First-principles data

Crystal, Symmetry, Theory, Remark, Highest phonon wavenumber at q = 0 (without LO–TO splitting) [1/cm]
Sn3Ge8C, P3m1, GFN1-xTB (tight binding), without LO-TO splitting, 577